Computed values

| Compound | Symmetry | System | Functional | Remark | Electron band mass [m_e] |
|---|---|---|---|---|---|
| monoclinic Zr3Si3N8 | C2, #5 | - | DFT-r2SCAN | - | 0.72 |
| AlTaO4 | Pbcn | -1% biaxial strain in the (001) plane | DFT-PBEsol | doubtful | 1.10 |
| rhombohedral InGaMgO4 | R3m, #160 | - | DFT-PBEsol | - | 0.24 |
| Te3MoO12 | P4 | on the lattice of W3MoO12 | DFT-r2SCAN | - | 0.70 |
| In2Ga3P4As | Imm2 | - | DFT-r2SCAN | - | 0.08 |
| tetragonal Sr2HfZrO6 | P4/mmm, #123 | - | DFT-PBEsol | - | 0.48 |
| monoclinic Ga3AlO6 | Cm, #8 | - | PBE+SOC | - | 0.26 |
| BiSbGa2Te6 | - | sheet, +1.5% biaxial strain in its plane | DFT-PBE | - | 0.21 |
| tetragonal Al2AsSb | P-4m2, #115 | - | DFT (LDA) | - | 0.12 |
| orthorhombic ZrHf3O8 | Immm, #71 | - | DFT-r2SCAN | - | 0.88 |
| trigonal CdPbSSe | P3m1, #156 | - | DFT-r2SCAN | - | 0.39 |
| H2Se | P42nm | - | DFT (LDA) | - | 0.22 |